{"compound": "HfO2(001) (monoclinic, clean surface)", "system": "surface Hf atom (bonded to 6 O; 0.9 Å below the adsorbate-free surface's top heavy atom) beside reacted Si2H6 (split into H5Si2 (on Hf and O) and H (on Hf)), adsorbed at an areal density of 0.95/nm²", "method": "HSE06 ΔSCF on r2SCAN+rVV10 geometries", "remark": "its lab check passed, but had no case like this; the surface is metastable, as it has a lower form; its calibration, in a metal, may not carry over; other products may be lower; less sure for a transition metal in a compound", "core-level Hf 4f7/2 binding energy (from the vacuum level of the adsorbate-free surface, calibrated to one measured line) [eV]": 22.08}